First-principles data

Calculations on an O atom (bonded to 2 Ga and 1 Zn; 3.84 Å from the defect) at interstitial H (charge -1; as H on metal; nearest metals Zn at 1.8 Å, In at 1.8 Å, Ga at 2.6 Å, Zn at 2.9 Å and Zn at 3.0 Å) in amorphous In-Ga-Zn oxide (In:Ga:Zn = 1:3:2) with HSE06 on r²SCAN geometries (remark: such values missed their lab check; a learned potential made the glass; usually not the lowest form at this charge) yield a ¹⁷O QCC (C_Q) of 5.71 MHz.
Calculations on an O atom (bonded to 1 Ga and 2 Zn at 1.82 to 1.99 Å) (the lower in coupling of 2 such) in amorphous oxide of Ga and Zn in the atomic ratio 2:1 (melt-quench model no. 1, without defects) with r²SCAN with semicore states (remark: such values missed their lab check; a learned potential made the glass) yield a ¹⁷O QCC (C_Q) of -4.09 MHz.